{"compound": "(001)-oriented ferroelectric BaTiO3 film (P4mm) sandwiched between short-circuited VN(001) electrodes", "system": "16 cation planes thick, ending in TiO2 below and BaO above, rock-salt VN strained to fit the film, abrupt single-domain model, polarized away from the top interface, at the interface that the polarization points away from", "method": "r²SCAN+rVV10", "remark": "not checked against measurements", "density of atomic contacts across the interface between film-side O and electrode-side V [per nm²]": 6.4, "min. contact length (film O to electrode V) [Å]": 1.78, "mean contact distance between the film's oxygen and the electrode's vanadium atoms [Å]": 1.78, "density of atomic contacts across the interface between film-side Ba and electrode-side V [per nm²]": 31.8, "min. contact length (film Ba to electrode V) [Å]": 3.11, "mean contact distance between the film's barium and the electrode's vanadium atoms [Å]": 3.55}